Simulation summary

| crystal | symmetry | method | remark | result |
|---|---|---|---|---|
| triclinic K$_2$CdSb(SH)S$_3$ | #2 | r²SCAN+rVV10 | - | elastic modulus c$_{24}$ -2.2 GPa; elastic modulus c$_{25}$ -0.2 GPa; elastic modulus c$_{26}$ -2.2 GPa; elastic modulus c$_{34}$ 1.4 GPa; elastic modulus c$_{35}$ 2.1 GPa; elastic modulus c$_{36}$ 0.0 GPa |
| monoclinic intermetallic Th$_2$MgRuTl | #11 | r2SCAN | - | Im ε$_{inter}$ at ħω = 0.5 eV 77; Im ε$_{inter}$ at ħω = 0.75 eV 53; Im ε$_{inter}$ at ħω = 1 eV 43; Im ε$_{inter}$ at ħω = 1.25 eV 39; Im ε$_{inter}$ at ħω = 1.5 eV 33; Im ε$_{inter}$ at ħω = 2 eV 24 |
| triclinic Cr$_4$Si$_4$O$_{13}$ | #2 | r²SCAN+U shifted to the HSE06 gap | - | refractive index at 589 nm in a direction 15° from the b axis 1.84; refractive index n for 589 nm light polarised almost normal to the a–b plane 1.86; n$_a$(589 nm) 2.06 |
| tetragonal intermetallic CoRh$_2$Ga$_3$ | #123 | r2SCAN | - | mean atoms-in-molecules (AIM) basin volume for Co 12.2 Å³; mean atoms-in-molecules (AIM) basin volume for Rh 16.2 Å³; mean atoms-in-molecules (AIM) basin volume for Ga 11.1 Å³ |
| monoclinic intermetallic Pt$_2$Cu$_3$Zn$_4$ | #12 | r2SCAN | - | elastic modulus c$_{44}$ 79.3 GPa; elastic modulus c$_{55}$ 44.1 GPa; elastic modulus c$_{66}$ 78.6 GPa; elastic modulus c$_{15}$ 30.7 GPa; elastic modulus c$_{25}$ -3.7 GPa; elastic modulus c$_{35}$ -24.4 GPa |
| orthorhombic rubidium calcium selenide Rb$_2$CaSe$_2$ | #72 | r²SCAN+rVV10 | - | energy separation between the two highest valence bands 0.30 eV |
| tetragonal intermetallic KAuIn$_3$ | #107 | r2SCAN | - | volume 27.8 Å^3/atom |
| orthorhombic silver antimonide Ag$_5$Sb$_3$ | #65 | r2SCAN | - | bare intraband plasma frequency ħω_p 5.74 eV; lowest unscreened intraband plasma energy over electric-field directions 5.00 eV; energy of the lowest-lying plasmon 12.67 eV; localized surface plasmon resonance quality factor −ε$_1$/ε$_2$ at 633 nm 0.71; solar absorptivity of the opaque material 30 %; visible transmittance T$_{vis}$ at a film thickness of 10 nm 23 % |
| Ba2UO5 | C2/c | r²SCAN + spin-orbit coupling | - | spin-splitting energy ΔE (VB) 0.00 meV; k-linear spin-splitting coefficient of the valence band 0.00 eV Å; conduction band spin-splitting energy 0.00 meV; CB spin-splitting coefficient α 0.00 eV Å |
| triclinic C$_{16}$H$_{24}$Br$_2$O$_8$ | #2 | r²SCAN+rVV10 | - | shear elastic modulus 5.5 GPa; Young's modulus E 14.6 GPa; Poisson's ratio ν 0.33; calculated density 1.78 g cm⁻³; K 13.8 GPa; universal anisotropy index A^U 5.5 |
| tetragonal intermetallic Sc$_5$Ni$_4$In | #123 | r2SCAN | metallic, and in good metals electrons carry most of the heat | Pugh ratio (K/G) 2.20; P-wave velocity V$_P$ 5.41 km/s; transverse sound velocity 2.87 km/s; average speed of sound 3.21 km/s; Debye temperature θ$_D$ 372 K; κ$_{min}$ 0.94 W/m-K |
| orthorhombic intermetallic Rh$_2$ZrSn | #59 | r2SCAN | - | plasma frequency 3.72 eV; rms Fermi velocity ⟨v_F²⟩^(1/2) 4.24 ×10⁵ m/s; resistivity–mean free path product (ρλ) 15.8 ×10⁻¹⁶ Ω m²; minimum plasma frequency 1.84 eV; Drude plasma energy (maximum over directions) 4.80 eV; resistivity × MFP along the best axis 9.47 ×10⁻¹⁶ Ω m² |
| triclinic C$_{18}$H$_{14}$Cl$_4$N$_2$O$_6$ | #2 | r²SCAN+rVV10 | - | m* of holes at 6° from the a-axis 2.2 mₑ; m*$_h$ (17° off [1$\bar{1}$1]) 8.0 mₑ |
| VMnFe | P3m1 | r2SCAN | - | plasma frequency 3.54 eV; rms Fermi velocity ⟨v_F²⟩^(1/2) 3.92 ×10⁵ m/s; resistivity–mean free path product (ρλ) 16.8 ×10⁻¹⁶ Ω m²; minimum plasma frequency 2.89 eV; Drude plasma energy (maximum over directions) 3.82 eV; resistivity × MFP along the best axis 14.5 ×10⁻¹⁶ Ω m² |
| orthorhombic intermetallic Y$_3$Pd$_2$Ga$_7$ | #65 | r2SCAN | - | CIELAB lightness 83; CIELAB a* -2; CIELAB b* (+ yellow, − blue) 8; CIE 1976 a,b chroma 8 |
| orthorhombic lanthanum nickel silicide La$_4$Ni$_3$Si | #25 | r2SCAN | - | bare intraband plasma frequency ħω_p 2.50 eV; lowest unscreened intraband plasma energy over electric-field directions 2.14 eV; energy of the lowest-lying plasmon 11.88 eV; solar absorptivity of the opaque material 43 %; visible transmittance T$_{vis}$ at a film thickness of 10 nm 22 %; width of the hyperbolic frequency range 0.00 eV |
| LaIrPdP2 | P4/nmm | r2SCAN | - | mean atoms-in-molecules (AIM) basin volume for La 19.7 Å³; mean atoms-in-molecules (AIM) basin volume for Ir 18.7 Å³; mean atoms-in-molecules (AIM) basin volume for Pd 17.6 Å³; mean atoms-in-molecules (AIM) basin volume for P 15.9 Å³ |
| rhombohedral gold tin selenide AuSnSe$_2$ | #166 | r²SCAN+rVV10 | - | number of 5d electrons per gold atom in filled states 9.6; occupied Au 5d band centre relative to E$_F$ -3.65 eV; number of 5s electrons per tin atom in filled states 1.6; occupied Sn 5s band centre relative to E$_F$ -6.78 eV; number of 5p electrons per tin atom in filled states 1.9; number of 4p electrons per selenium atom in filled states 4.5 |
| triclinic TlSb$_2$Cl$_7$ | #2 | r²SCAN+rVV10 | - | E$_{form}$ -1.13 eV per atom |
| rhombohedral Y$_2$SbS | #166 | r²SCAN+rVV10 | - | Im ε$_{inter}$ at ħω = 0.5 eV 12; Im ε$_{inter}$ at ħω = 0.75 eV 12; Im ε$_{inter}$ at ħω = 1 eV 11; Im ε$_{inter}$ at ħω = 1.25 eV 7.9; Im ε$_{inter}$ at ħω = 1.5 eV 6.7; Im ε$_{inter}$ at ħω = 2 eV 6.0 |
| β-CeS$_2$ | - | r2SCAN | - | mean atoms-in-molecules (AIM) basin volume for Ce 19.3 Å³; mean atoms-in-molecules (AIM) basin volume for S 24.1 Å³ |
| monoclinic C$_9$H$_{11}$N$_3$O$_2$ | #9 | r²SCAN+rVV10 | - | number of 2p electrons per nitrogen atom in filled states 3.3; occupied N 2p band centre relative to the VBM -5.03 eV |
| tetragonal cerium cobalt germanide CeCoGe$_3$ | #107 | r2SCAN | - | CIELAB lightness 80; CIELAB a* -3; CIELAB b* (+ yellow, − blue) 5; CIE 1976 a,b chroma 6 |
| tetragonal intermetallic Hf$_4$VRu$_5$ | #123 | r2SCAN | - | DOS(E$_F$) (with SOC) 0.27 per eV per atom; SOC-corrected cohesive energy 6.64 eV per atom |